First-principles data

With LAK on r²SCAN geometries, we obtain for a Zn atom (bonded to 4 O; 3.33 Å from the defect) at interstitial H (charge -1; as a hydroxyl; nearest metals Zn at 2.3 Å, Zn at 2.4 Å, Ga at 2.6 Å, Zn at 2.9 Å and Ga at 2.9 Å) in amorphous oxide of Ga and Zn in the atomic ratio 1:1 (remark: such values missed their lab check; a learned potential made the glass; metals trap two of the electrons; includes a lasting rearrangement of the glass) a quadrupole coupling C_Q of ⁶⁷Zn of 37.2 MHz.
With r2SCAN, we obtain for a Zn atom (bonded to 4 O; 3.51 Å from the defect) at an O vacancy with one H 2.1 Å away (charge +1; as H on metal; the missing O was bonded to 3 Ga; the metals nearest to the vacant site are Ga at 1.9 Å, Ga at 2.2 Å, Ga at 2.4 Å, Zn at 2.6 Å and Zn at 2.7 Å) in amorphous oxide of Ga and Zn in the atomic ratio 1:2 (remark: such values missed their lab check; a learned potential made the glass) a quadrupole coupling C_Q of ⁶⁷Zn of 29.1 MHz and a field-gradient asymmetry η of 0.45.
Calculations on a Zn atom (bonded to 3 O; to 4 O without the defect; 3.58 Å from the defect) at an O vacancy holding one H (charge -1; as H on metal; the missing O was bonded to 1 Ga and 3 Zn; nearest metals Zn at 1.6 Å, Zn at 2.2 Å, Zn at 2.2 Å, Ga at 2.3 Å and Zn at 3.3 Å) in amorphous Ga-Zn oxide (Ga:Zn = 1:5) with LAK on r²SCAN geometries (remark: such values missed their lab check; a learned potential made the glass; it may ionize in a larger cell; metals trap two of the electrons, and in HSE06 such forms are almost never as stable as charge +1) yield a quadrupole coupling C_Q of ⁶⁷Zn of 19.3 MHz.
Calculations on a Zn atom (bonded to 5 O; 3.78 Å from the defect) at an O vacancy holding one H (charge +1; as H on metal; the missing O was bonded to 2 In and 2 Zn; nearest metals Zn at 2.0 Å, In at 2.1 Å, Zn at 2.1 Å, In at 2.5 Å and Zn at 2.9 Å) in amorphous In-Zn oxide (In:Zn = 1:2) with r2SCAN (remark: such values missed their lab check; a learned potential made the glass) yield a quadrupole coupling C_Q of ⁶⁷Zn of 18.1 MHz and a field-gradient asymmetry η of 0.66.
With HSE06 on r²SCAN geometries, we obtain for a Zn atom (bonded to 4 O; 3.59 Å from the defect) at an O vacancy with one H 3.7 Å away (charge -1; as H on metal; the missing O was bonded to 2 In and 2 Zn; the metals nearest to the vacant site are Zn at 1.8 Å, In at 2.0 Å, Zn at 2.3 Å, In at 2.7 Å and In at 3.4 Å) in amorphous oxide with a metal composition of In:Ga:Zn = 5:1:6 (remark: such values missed their lab check; a learned potential made the glass; it may ionize in a larger cell; metals trap two of the electrons, and in HSE06 such forms are almost never as stable as charge +1) a quadrupole coupling C_Q of ⁶⁷Zn of -12.4 MHz.
Calculations on a Zn atom (bonded to 4 O; 3.19 Å from the defect) at interstitial H (charge -1; as H on metal; nearest metals Ga at 1.7 Å, In at 1.9 Å, In at 2.3 Å, Zn at 3.2 Å and Ga at 3.5 Å) in amorphous In-Ga-Zn oxide (In:Ga:Zn = 3:1:2) with HSE06 on r²SCAN geometries (remark: such values missed their lab check; a learned potential made the glass; usually not the lowest form at this charge) yield a quadrupole coupling C_Q of ⁶⁷Zn of 17.2 MHz.
With LAK on r²SCAN geometries, we obtain for a Zn atom (bonded to 5 O; 3.94 Å from the defect) at an O vacancy holding one H (charge -1; as H on metal; the missing O was bonded to 2 Ga and 1 Zn; nearest metals Ga at 1.6 Å, Zn at 1.7 Å, Ga at 1.9 Å, Ga at 2.9 Å and Zn at 3.4 Å) in amorphous oxide with a metal composition of In:Ga:Zn = 1:3:2 (remark: such values missed their lab check; a learned potential made the glass; it may ionize in a larger cell; metals trap two of the electrons, and in HSE06 such forms are almost never as stable as charge +1) a quadrupole coupling C_Q of ⁶⁷Zn of -13.8 MHz.
With HSE06 on r²SCAN geometries, we obtain for a Zn atom (bonded to 4 O at 1.89 to 1.99 Å) in amorphous oxide of Ga and Zn in the atomic ratio 2:1 (pristine, quenched model 4) (remark: such values missed their lab check; a learned potential made the glass) a quadrupole coupling C_Q of ⁶⁷Zn of 19.1 MHz.
With r2SCAN, we obtain for a Zn atom (bonded to 4 O; 2.47 Å from the defect) at interstitial H (charge -1; as a hydroxyl; nearest metals Zn at 2.5 Å, In at 2.7 Å, Zn at 2.7 Å, Zn at 2.8 Å and In at 3.1 Å) in amorphous oxide with a metal composition of In:Ga:Zn = 2:1:3 (remark: such values missed their lab check; a learned potential made the glass; metals trap two of the electrons, and in HSE06 such forms are almost never as stable as charge +1; includes a lasting rearrangement of the glass) a quadrupole coupling C_Q of ⁶⁷Zn of -30.6 MHz and a field-gradient asymmetry η of 0.70.
With LAK on r²SCAN geometries, we obtain for a Zn atom (bonded to 4 O; 3.75 Å from the defect) at an O vacancy (charge +2; the missing O was bonded to 1 In and 3 Zn; nearest metals Zn at 1.8 Å, Zn at 2.0 Å, In at 2.7 Å, Zn at 2.7 Å and In at 3.3 Å) in amorphous oxide of In and Zn in the atomic ratio 2:1 (remark: such values missed their lab check; a learned potential made the glass) a quadrupole coupling C_Q of ⁶⁷Zn of -24.1 MHz.
Calculations on a Zn atom (bonded to 4 O; 3.19 Å from the defect) at an O vacancy (charge 0; the missing O was bonded to 2 In and 2 Zn; nearest metals Zn at 1.8 Å, In at 2.2 Å, In at 2.2 Å, Zn at 2.4 Å and Zn at 3.1 Å) in amorphous oxide of In and Zn in the atomic ratio 1:3 with r2SCAN (remark: such values missed their lab check; a learned potential made the glass; it may ionize in a larger cell) yield a quadrupole coupling C_Q of ⁶⁷Zn of 24.1 MHz and a field-gradient asymmetry η of 0.26.
With LAK on r²SCAN geometries, we obtain for a Zn atom (bonded to 4 O; 2.71 Å from the defect) at interstitial H (charge -1; as a hydroxyl; nearest metals Zn at 2.5 Å, Zn at 2.6 Å, Zn at 2.6 Å, Zn at 2.7 Å and In at 2.7 Å) in amorphous oxide of In and Zn in the atomic ratio 1:5 (remark: such values missed their lab check; a learned potential made the glass; it may ionize in a larger cell; metals trap two of the electrons, and in HSE06 such forms are almost never as stable as charge +1; includes a lasting rearrangement of the glass) a quadrupole coupling C_Q of ⁶⁷Zn of 14.0 MHz.
Calculations on a Zn atom (bonded to 4 O and 1 H; to 4 O without the defect; 2.09 Å from the defect) at interstitial H (charge -1; as H on metal; nearest metals Ga at 1.6 Å, Zn at 2.1 Å, In at 2.8 Å, Zn at 3.0 Å and Zn at 3.2 Å) in amorphous In-Ga-Zn oxide (In:Ga:Zn = 1:2:1) with HSE06 on r²SCAN geometries (remark: such values missed their lab check; a learned potential made the glass; usually not the lowest form at this charge) yield a quadrupole coupling C_Q of ⁶⁷Zn of 18.7 MHz.
Calculations on a Zn atom (bonded to 4 O; 3.26 Å from the defect) at an O vacancy (charge +2; the missing O was bonded to 1 In, 1 Ga and 2 Zn; nearest metals Zn at 1.5 Å, Ga at 2.3 Å, In at 2.4 Å, Ga at 3.2 Å and Zn at 3.3 Å) in InGaZnO4 in a low-density amorphous state at 5.53 g/cm³ with r2SCAN (remark: such values missed their lab check; a learned potential made the glass; the sign means little, as η is near 1) yield a quadrupole coupling C_Q of ⁶⁷Zn of 16.7 MHz and a field-gradient asymmetry η of 0.92.
With r2SCAN, we obtain for a Zn atom (neighbours O at 1.95, 1.95 and 1.97 Å; H at 1.61 Å; nearest metal Ga at 2.89 Å; 1.61 Å from the defect) at interstitial H (charge -1; as H on metal; nearest metals Zn at 1.6 Å, Ga at 1.7 Å, Ga at 3.0 Å, Ga at 3.1 Å and Ga at 3.6 Å) in amorphous oxide of Ga and Zn in the atomic ratio 5:1 (remark: such values missed their lab check; a learned potential made the glass; usually not the lowest form at this charge) a quadrupole coupling C_Q of ⁶⁷Zn of -14.2 MHz and a field-gradient asymmetry η of 0.79.
Calculations on a Zn atom (bonded to 4 O at 1.88 to 1.99 Å) in amorphous oxide with a metal composition of In:Ga:Zn = 5:1:3 (pristine, quenched model 5) with HSE06 on r²SCAN geometries (remark: such values missed their lab check; a learned potential made the glass) yield a quadrupole coupling C_Q of ⁶⁷Zn of -19.5 MHz.
Calculations on a Zn atom (bonded to 3 O; to 4 O without the defect; 1.99 Å from the defect) at an O vacancy (charge 0; the missing O was bonded to 1 In and 3 Zn; nearest metals In at 1.9 Å, Zn at 2.0 Å, Zn at 2.3 Å, Zn at 2.4 Å and In at 2.9 Å) in amorphous In-Zn oxide (In:Zn = 1:1) with HSE06 on r²SCAN geometries (remark: such values missed their lab check; a learned potential made the glass; it may ionize in a larger cell) yield a quadrupole coupling C_Q of ⁶⁷Zn of 12.8 MHz.
With r2SCAN, we obtain for a Zn atom (bonded to 4 O; 3.37 Å from the defect) at an O vacancy with one H 2.2 Å away (charge -1; as H on metal; the missing O was bonded to 1 In and 2 Ga; the metals nearest to the vacant site are Ga at 1.0 Å, Ga at 1.8 Å, In at 2.7 Å, In at 3.0 Å and Zn at 3.4 Å) in amorphous In-Ga-Zn oxide (In:Ga:Zn = 2:1:1) (remark: such values missed their lab check; a learned potential made the glass; metals trap two of the electrons, and in HSE06 such forms are almost never as stable as charge +1) a quadrupole coupling C_Q of ⁶⁷Zn of -11.0 MHz and a field-gradient asymmetry η of 0.82.